First-principles data

Formula & Symmetry & Case & Method & Energy of formation [eV/atom] & experimental value \\
\hline
FeAl$_{3}$ & P4$_{2}$/mnm, No. 136 & - & r²SCAN & -0.21 & FeAl3 (C2/m): formation enthalpy -27 kcal/mol (298 K) \\
ordered Ba$_{0.8}$Sr$_{0.2}$O & R-3m, No. 166 & - & r²SCAN & -2.79 & - \\
Ta2MnAl3 & R-3m & - & r²SCAN & -0.36 & - \\
MgZn2Se3 & Cmc21 & - & r²SCAN+rVV10 & -1.02 & - \\
Mg14HgZnO16 & P4/mmm & - & HSE06 & -2.49 & - \\
pyrochlore Gd$_{2}$Sn$_{2}$O$_{7}$ & - & - & r²SCAN & -2.80 & - \\
CrOF$_{3}$ & P4$_{1}$, No. 76 & - & r²SCAN+U & -2.27 & - \\
Li6Mg & R-3 & - & r²SCAN & -0.01 & - \\
hexagonal CsSmO₂ & P6₃/mmc & - & r²SCAN & -2.82 & - \\
La$_{4}$AgTe$_{3}$ & Pm-3m, No. 221 & - & r²SCAN & -1.39 & - \\
PbCu$_{2}$FeSe$_{4}$ & I-42m, No. 121 & - & r²SCAN & -0.33 & - \\
HfNbP & P-62m & - & r²SCAN & -1.00 & - \\
ordered Cd$_{0.5}$Zn$_{0.5}$Se$_{0.5}$S$_{0.5}$ & R3m, No. 160 & - & HSE06+D3 & -0.75 & - \\
Sb$_{2}$AsS$_{2}$ & C2/m, No. 12 & - & optB86b-vdW & -0.21 & - \\
CaVP$_{2}$O$_{7}$ & P-1, No. 2 & - & r²SCAN+U & -2.79 & - \\
PrVO4 & I41/amd & - & r²SCAN & -3.23 & - \\
Ti$_{3}$AlC$_{2}$ MAX phase & - & - & r²SCAN+rVV10 & -0.90 & - \\
SrGeSe$_{2}$ & Pmc2$_{1}$, No. 26 & - & r²SCAN+rVV10 & -1.29 & - \\
Cu$_{2}$MgSiSe$_{3}$S & Pmn2$_{1}$, No. 31 & non-spin-polarized & r²SCAN+rVV10 & -0.68 & - \\
Li2NiMnTi2O8 & C2/m & - & r²SCAN+U & -2.51 & - \\
ScPtSi & Pnma, No. 62 & - & r²SCAN & -1.27 & - \\
Fe$_{2}$NiB & I-4, No. 82 & - & r²SCAN & -0.16 & - \\
Li2IrIn & F-43m & - & r²SCAN & -0.32 & - \\
LiNbO3-type PbNiO$_{3}$ & - & - & r²SCAN & -1.08 & - \\